Simulation summary

| formula | space group | case | functional | volume [Å³ per atom] |
|---|---|---|---|---|
| hexagonal GeSb4Te7 | No. 164 | -0.5% uniaxial strain parallel to [0001] | rev-vdW-DF2 | 31.6 |